First-principles data

* monoclinic Li5Cd4Al2VS12 in C2, monoclinic: HSE06 calculated lowest direct bandgap 1.97 eV
* cubic PbVO3 in Pm-3m: r2SCAN largest local moment 0.87 μB, μ_0M_s 0.20 T, absolute spin polarisation at the Fermi level 100 %, ferromagnetic stabilization energy relative to the lowest competing magnetic order 13 meV per magnetic atom
* monoclinic Mg2V3S5 in C2/m, monoclinic: HSE06, on the structure from r2SCAN, of the electrons alone, at long wavelengths optical index n 2.522, Δn 0.038
* K2SiC23N(PF6)F6 in P1: r2SCAN+rVV10 magnetization M 0.0 μ_B/atom
* monoclinic CrTeI in P21/m, monoclinic: HSE06 calculated energy gap 1.5 eV
* triclinic Ba3NbO6 in P1, triclinic: r2SCAN (remark: the magnetic order is undecided) magnetization M 0.1 μ_B/atom
* Mo4Tc6O27 in P-3m1: r2SCAN+U crystallographic density D_x 3.33 g/cc, energy relative to competing phases 124 meV/atom, total density of states (TDOS) at E_F 0.25 per eV per atom
* monoclinic Ni2TaSi in P21, monoclinic: r2SCAN crystallographic density D_x 11.03 g/cc, energy relative to competing phases 45 meV/atom, E_coh 6.07 eV per atom, total density of states (TDOS) at E_F 0.57 per eV per atom
* hexagonal Nb3Mn3BeSi2 in P-62m, hexagonal: r2SCAN K_0 160 GPa
* triclinic Zr2AgSi in P-1, triclinic: r2SCAN average volume per atom 19 Å^3/atom
* rhombohedral Al(PF6)3 in R32, rhombohedral: GW (G₀W₀@r2SCAN) calculated energy gap 13.4 eV
* hexagonal MnAl4C4 in P63/mmc, hexagonal, double counting: fixed, bands: r2scan, kelvin: 600: r2SCAN+DMFT at 600 K with a fixed double counting, paramagnetic E_g (DMFT, paramagnetic) 0.0 eV, mass enhancement m*/m from DFT+DMFT 1.43, DMFT-calculated electronic heat capacity coefficient per f.u. 7.8 mJ/(mol K²), largest PM-state long-lived site magnetic moment along one axis calculated with DMFT 0.49 μB, largest DMFT instantaneous on-site magnetic moment (z component) 2.00 μB
* orthorhombic TaW2N5 in Pca21, orthorhombic: r2SCAN magnetization M 0.0 μ_B/atom
* MoFePt2 in I4/mmm: r2SCAN crystallographic density D_x 15.49 g/cc, energy relative to competing phases 79 meV/atom, E_coh 5.68 eV per atom, total density of states (TDOS) at E_F 0.56 per eV per atom
* orthorhombic Mo6AgC in Amm2, orthorhombic: r2SCAN crystallographic density D_x 9.83 g/cc, energy relative to competing phases 96 meV/atom, E_coh 5.49 eV per atom, total density of states (TDOS) at E_F 0.49 per eV per atom
* tetragonal CaFe2ScN3 in P42/mmc, tetragonal: r2SCAN E_f -1.0 eV per atom